Simulation summary

crystal & symmetry & system & theory & remark & result \\
\hline
F on Te's site in free-standing monolayer GaTe & - & - & dielectric-dependent range-separated hybrid r²SCAN & such values missed their lab check & transition level above valence band (+1/0) 1.35 eV; transition level below conduction band (+1/0) 1.48 eV; transition level relative to the vacuum level (+1/0) -4.74 eV; transition level above valence band (0/-1) 1.68 eV; transition level below conduction band (0/-1) 1.15 eV; transition level relative to the vacuum level (0/-1) -4.41 eV \\
gas-phase dissociative electron attachment e⁻ + Al(MeCp)Me2 → Al(MeCp)Me⁻ (rearranged) + CH3 & - & - & CCSD(T)//ωB97X-D3(BJ) & not checked against measurements & thermochemical threshold energy at 0 K 2.18 eV \\
otherwise clean Ge(001)-(2×1) surface & - & reaction SiCl3* → SiCl2* + Cl* (decomposition of an adsorbed fragment; the group's Cl moves to a surface Ge atom that is two bonds from its site, and its Si atom bonds to a surface Ge atom that is two bonds from its site) at the two atoms of one dimer (Ge-SiCl3 and Ge-Cl), surface supercell of 2.56 nm² & transition-state theory on rev-vdW-DF2//r²SCAN+rVV10 & r2SCAN+rVV10 missed its lab check on barriers; a state with two lone dangling bonds may have a lower, spin-polarized form; the saddle may be that of another motion & log10 of the rate constant of crossing the barrier in s⁻¹ (300 °C) 3.9; log10 of the rate constant of crossing the barrier in s⁻¹ (400 °C) 5.3; log10 of the rate constant of crossing the barrier in s⁻¹ (500 °C) 6.3 \\
ferroelectric LiTaO$_3$ & R3c, No. 161 & Au interstitial defect (Au$_\text{i}$) & r²SCAN with HSE06 band edges & a lower state may be missing; spin-orbit coupling matters here, and is left out; less sure for a partly filled d or f shell; an unsure finite-size correction; a charge may not be stable; the host's gap is unsure; the guest may have taken a host atom's site & transition level above valence band (+4/+3) 2.02 eV; transition level below conduction band (+4/+3) 3.41 eV \\
hafnon (HfSiO$_4$) & - & Mn atom occupying a Hf lattice site (Mn$_\text{Hf}$), charge 0, spin 3/2, about C2v symmetry, nucleus: O with 1 Si at 1.64 Å, 1 Mn at 2.10 Å and 1 Hf at 2.27 Å, 2.1 Å from the atom with the most spin, mean of 2 alike & hybrid DFT (HSE06) & - & isotropic ¹⁷O hyperfine coupling a -4.66 MHz; axial ¹⁷O hyperfine coupling b (A∥ = a + 2b) 1.83 MHz; quadrupole coupling eQVzz/h of ¹⁷O -4.78 MHz; field-gradient asymmetry η 0.88; net spin on the atom (in its Voronoi cell) -0.001 electrons; net s spin on the atom (in its PAW sphere) 0.001 electrons \\
HfO2 & Pca21 & Ta on Hf's site next to interstitial H, charge -3, spin 1/2, about C1 symmetry, nucleus: Hf with 7 O at 2.04 to 2.27 Å, 3.47 Å from the atom with the most spin & PBEsol on HSE06 geometries & hardly checked against measurements for such a metal; the electron may be partly the host's own; the isotropic part lacks core polarization & isotropic ¹⁷⁷Hf hyperfine coupling a 20.0 MHz; axial ¹⁷⁷Hf hyperfine coupling b (A∥ = a + 2b) 0.30 MHz \\
galena (PbS) & Fm$\bar{3}$m, No. 225 & N atom occupying a S lattice site (N$_\text{S}$) & DD-RSH-CAM + a hydrogenic model with r²SCAN's band mass & spin-orbit coupling matters here, and is left out; this method missed its lab check & transition level above valence band (0/-1) 0.00 eV; transition level below conduction band (0/-1) 0.59 eV \\
amorphous In-Zn-O with In:Zn = 1:5 & - & 13 non-hydroxyl O atoms (those within 4 Å of the defect) at two interstitial H from a split H2 (charge 0; as one H on metal and a hydroxyl; the metals nearest to either H are Zn at 1.7 Å, Zn at 1.7 Å, Zn at 2.3 Å, Zn at 2.4 Å and Zn at 2.6 Å) & DFT (r2SCAN) & not checked against measurements; a learned potential made the glass & mean initial-state O 1s binding-energy shift (relative to the same atoms without the defect) 0.00 eV \\
amorphous Ga-Zn oxide (Ga:Zn = 1:2) & - & O atom (neighbours Zn at 1.95 Å (which has 4 O), Zn at 1.95 Å (4 O), Zn at 1.99 Å (3 O), Zn at 2.06 Å (4 O); 2.98 Å from the defect) at an O vacancy (charge 0; the missing O was bonded to 1 Ga and 2 Zn; nearest metals Zn at 1.3 Å, Ga at 1.6 Å, Zn at 1.7 Å, Zn at 3.4 Å and Ga at 3.5 Å), 1 eV broadening, energy scale calibrated to ZnO's measured peak & r²SCAN with a full core hole & not checked against measurements; a learned potential made the glass & peak cross-section of the O K-edge absorption (1st of 3 peaks) 0.90 Mb; peak cross-section of the O K-edge absorption (2nd of 3 peaks) 0.72 Mb; peak cross-section of the O K-edge absorption (3rd of 3 peaks) 0.62 Mb \\
HfF4(-111) & - & reaction HfH* + F* + SiH4(g) → HfH2* + SiH3F(g) at a top Hf atom (originally bonded to 6 F), 1.78 nm² cell & rev-vdW-DF2//r²SCAN+rVV10 & not checked against measurements & reaction energy of the ligand's uptake 0.99 eV \\
SiH$_3$N(CH$_3$)$_2$* → N(CH$_3$)$_2$* + SiH$_3$* over CoSi(100) terminated by Co and Si, iPr-amd precoverage 1.3 nm⁻² & - & 1.56 nm² cell, iPr-amd: N,N'-diisopropylacetamidinate & RPBE//rev-vdW-DF2 & the program warned about an electronic state; only an estimate, as no saddle converged & energy of the transition state relative to the gas-phase reactant 1.74 eV \\
4H-SiC(000$\bar{1}$) with H on all other sites & - & reaction B(CH3)3(g) → B(CH3)2* + CH3* (dissociative adsorption) at two neighbouring top atoms (bare C and bare C), surface supercell of 0.98 nm² & r²SCAN+rVV10 & not checked against measurements & reaction energy (from the separated reactants to the product) -3.52 eV \\
rutile GeO2 & P42/mnm & Al on Ge's site next to Al on Ge's site, in its lowest form at each charge & DD-r²SCAN & the pair may not be bound; not checked against measurements & transition level above valence band (-1/-2) 1.54 eV; pressure coefficient of the transition level's height above the valence band (-1/-2) 3 meV/GPa; pressure coefficient of the transition level's depth below the conduction band (-1/-2) 49 meV/GPa \\
Janus monolayer SiGeSe$_2$ of SnS type with Si–Se in the top sublayer and Ge–Se in the bottom sublayer & - & diagonal polar distortion, relaxed lattice parameters & DFT (LDA) & not checked against measurements; the gap closes, so it's sensitive to the k-mesh & energy relative to the polar form 11.60 meV per 4-atom cell \\
Hf_Si substitutional defect near the interface of Hf$_{0.5}$Zr$_{0.5}$O$_2$(100) in its orthorhombic phase on amorphous SiO$_2$ & - & d = 1.2 Å from interface 2 into a-SiO$_2$, local coordination 4 × O & hybrid DFT (HSE06) & one site in one model; a metastable level; its rebonding leaves an atom further out short of a bond; this method missed its lab check & transition level above valence band of orthorhombic Hf0.5Zr0.5O2 (+1/0) 0.84 eV; transition level below conduction band of orthorhombic Hf0.5Zr0.5O2 (+1/0) 4.73 eV; transition level above valence band of amorphous SiO2 (+1/0) 1.32 eV; transition level below conduction band of amorphous SiO2 (+1/0) 6.15 eV \\
ZrN & Fm$\bar{3}$m, No. 225 & shear plane (110), shear direction [1$\bar{1}$0], constant isotropic confining pressure 4 GPa, all other stresses relaxed, stress and strain zeroed after pressurization & RPBE & not checked against measurements; in r2SCAN an instability sets in before the peak & ideal shear strength (first peak of the true stress) 25.0 GPa; engineering shear strain at the peak stress 17.5 % \\
cubic Y$_2$O$_3$ & - & Hf–H defect pair (Hf$_\text{Y}$–H$_\text{i}$), charge -1, spin 1/2, on the Y site with 6 O at a mean 2.28 Å, about C1 symmetry, nucleus: Y with 6 O at 2.25 to 2.38 Å, 3.8 Å from the atom with the most spin & hybrid DFT (HSE06) & hardly checked against measurements for such a metal; the orbital term is left out, and may be large; the isotropic part lacks core polarization & principal ⁸⁹Y hyperfine value (smallest in size) -27.9 MHz; principal ⁸⁹Y hyperfine value (middle in size) -29.1 MHz; principal ⁸⁹Y hyperfine value (largest in size) -38.6 MHz \\
bare Al(111) & - & band of the symmetric Ru-C stretch of CH bonded to two C and Ru (one mode per cell) at the reacting site after the step RuCp2 → Ru(C5H5)* + C5H5*, 1.1 nm² cell & DFT (PBEsol) & such values missed their lab check in r2SCAN+rVV10; the product may have lower forms & harmonic wavenumber 328 cm-1 \\
reaction Ru(tmm)(CO)3* → Ru(CH2C(CH)CH2)(CO)3* + H* on Ru(10-15) precovered with 2.4 tmm per nm² & - & 1.69 nm² cell, tmm: trimethylenemethane & harmonic transition-state theory on RPBE//rev-vdW-DF2 & a ligand is bound by another atom than usual; the barrier may be far too high, as the path may not begin at the reactant's lowest pose; may be too fast, as any rise to the separated fragments isn't counted; the reactant is unbound in this method, so this means little & log10 of the forward rate constant in s⁻¹ (200 °C) 7.3; log10 of the forward rate constant in s⁻¹ (300 °C) 8.6; log10 of the forward rate constant in s⁻¹ (400 °C) 9.5 \\
amorphous Ga-Zn-O with Ga:Zn = 5:1 & - & 15 O atoms (those within 4 Å of the defect) at an O vacancy (charge +2; the missing O was bonded to 3 Ga; nearest metals Ga at 2.0 Å, Ga at 2.2 Å, Ga at 2.2 Å, Ga at 3.1 Å and Ga at 3.6 Å) & DFT (r2SCAN) & not checked against measurements; a learned potential made the glass; without the cell's charged background, about 0.2 eV higher per unit of positive charge & mean initial-state O 1s binding-energy shift (relative to the same atoms without the defect) 0.35 eV \\
reaction SiH$_3$N(CH$_3$)$_2$* → SiH$_2$N(CH$_3$)$_2$* + H* on Si-terminated TaSi$_2$(10$\bar{1}$2) precovered with 7.9 CH$_3$ per nm² & - & A = 1.53 nm² & r²SCAN+rVV10//rev-vdW-DF2 & the same calculation in rev-vdW-DF2 missed its lab check on clean surfaces' barriers; the surface itself rearranges; an adsorbed state may be short-lived; it may split as it lands; the layer has a lower arrangement that the search missed & activation barrier from the adsorbed reactant 0.85 eV \\
gas-phase abstraction pathway from HfF$_4$ + GeH$_3$ to HfF$_3$ + GeH$_3$F & - & - & ωB97X-D3(BJ) & - & Hirshfeld charge on the Hf in the first product 0.85 e; Ge-F distance (new bond in the second product) 1.75 Å; Ge-F Mayer bond order (new bond in the second product) 0.92; Hirshfeld charge on the Ge in the second product 0.41 e \\
the aqueous cleavage of the Si-O bond of Si(OSiH3)2(O⁻)-OSiH3 (a cluster model of SiO2 in an alkali) by H3PO4 & - & 3 further explicit waters, etchant at 1 mol/L, associative path & ωB97M-V/SMD//B3LYP-D4 & this method missed its lab check & Gibbs energy of the reactant complex relative to the separated reactants (25 °C) -45.4 kJ/mol; Gibbs energy of the first transition state relative to the separated reactants (Si-O forms, 25 °C) -10.3 kJ/mol; Gibbs energy of the intermediate relative to the separated reactants (adduct, 25 °C) -23.9 kJ/mol; Gibbs energy of the second transition state relative to the separated reactants (Si-O breaks and H transfer, 25 °C) 8.1 kJ/mol; Gibbs energy of the product complex relative to the separated reactants (25 °C) -41.9 kJ/mol \\
near-interface Ge dangling-bond defect in SiO$_2$/Ge(001) (three Ge neighbors) after substitution of N for the undercoordinated atom & - & d$_{int}$ = 1.0 Å (in Ge, from interface #2) & hybrid DFT (HSE06) & one site in one model & net spin moment (charge state -1) 1 μB; length of the N atom's shortest bond, to Ge (charge state -1) 1.917 Å; intrinsic atomic orbital (IAO) charge of the N atom (charge state -1) -0.86 e; largest Hirshfeld spin of one atom, on Ge (charge state -1) 0.12 μB \\
Si$_4$O$_5$N$_2$ glass & - & reaction Si-O + HBr → Si-Br + H-O of one molecule with one Si-O bond, a single typical 1.64 Å bond between the attacked Si (bound to 3 O, 1 N) and the leaving O (bound to 2 Si, bond angle 117°) & r²SCAN+rVV10 & not checked against measurements; a learned potential made the glass & energy of the molecule beside the bond before it reacts (relative to the free gas and the empty glass) 1.33 eV \\
single F atom inserted into amorphous WN & - & in one cell, at the most stable site, with nearby atoms W 2.22, W 2.25, W 2.26, N 2.48 Å away, without zero-point energy & RPBE on rescaled r²SCAN geometries & not checked against measurements; a cell of the glass isn't fully settled; a most stable site has a host atom moved to another place, and a lower one may have been missed; a learned potential made the glass & solution energy at the most stable site (per atom, from F2 gas) -2.16 eV \\
amorphous Ga-Zn-O with Ga:Zn = 1:5 & - & Zn atom (bonded to 3 O; to 4 O without the defect; 2.98 Å from the defect) at interstitial H (charge -1; as a hydroxyl; nearest metals Zn at 2.4 Å, Zn at 2.4 Å, Zn at 2.5 Å, Ga at 2.6 Å and Zn at 2.8 Å) & LAK on r²SCAN geometries & such values missed their lab check; a learned potential made the glass; metals trap two of the electrons, and in HSE06 such forms are almost never as stable as charge +1 & quadrupole coupling C_Q of ⁶⁷Zn -21.3 MHz \\
amorphous oxide with a metal composition of In:Ga:Zn = 4:1:1 & - & Ga atom (with a share of the trapped electrons; neighbours O at 1.86, 1.91 and 1.96 Å; nearest metal In at 2.78 Å; 4.8 Å from the defect) at an O vacancy holding one H (charge -1; as H on metal; the missing O was bonded to 3 In; nearest metals In at 2.0 Å, In at 2.1 Å, In at 2.3 Å, In at 3.1 Å and In at 3.3 Å) & LAK ΔSCF on r²SCAN geometries & not checked against measurements; a learned potential made the glass; metals trap two of the electrons, and in HSE06 such forms are almost never as stable as charge +1; includes a lasting rearrangement of the glass; without the cell's charged background, about 0.2 eV higher per unit of positive charge & core-level Ga 2p binding-energy shift (relative to its element's mean in the defect-free film) -0.24 eV \\
solid Al(C8H7F3NO2)3 (C8H7F3NO2 has SMILES Cc1nc(C=C([O-])C(F)(F)F)oc1C) & - & crystal type: molecular, space group: Pbca, formula units per cell: 8 & rev-vdW-DF2 & this method missed its lab check on differences between like compounds; this functional's sublimation energies depend on the pseudopotentials & static sublimation energy (no vibrations) 157.8 kJ/mol; sublimation enthalpy at 298 K (estimated as the static energy minus 2RT) 152.8 kJ/mol; energy to separate the crystal into unrelaxed molecules 163.6 kJ/mol; energy change of a free molecule on relaxing from its shape in the crystal -5.8 kJ/mol \\
a free-standing (001) film of 6 cation layers cut from antipolar orthorhombic (Pbca) ZrO2 & - & indexed on a 10.1 × 5.3 × 5.1 Å cell, with 2 × (O replaced by NH) on each face per 53 Å² cell & r²SCAN+rVV10 & not checked against measurements & spacing between cation layers 1 and 2 (counted from the surface, mean of both faces) 2.488 Å; spacing between cation layers 2 and 3 (counted from the surface, mean of both faces) 2.550 Å; spacing between cation layers 3 and 4 (counted from the surface, mean of both faces) 2.547 Å \\
amorphous In-Ga-O with In:Ga = 1:2 & - & O atom (bonded to 2 In and 1 Ga; 2.65 Å from the defect) at interstitial H (charge +1; as a hydroxyl; nearest metals Ga at 2.3 Å, Ga at 2.4 Å, In at 2.8 Å, Ga at 3.0 Å and Ga at 3.0 Å) & DFT (r2SCAN) & such values missed their lab check; a learned potential made the glass; the sign means little, as η is near 1 & quadrupole coupling C_Q of ¹⁷O 4.96 MHz; field-gradient asymmetry η 0.90 \\
AlF$_3$ (bulk) & R-3c & etch reaction AlF3(s) + 3 H2O(g) → Al(OH)3(g) + 3 HF(g) & r²SCAN+rVV10 & - & overall reaction energy per atom removed 4.88 eV \\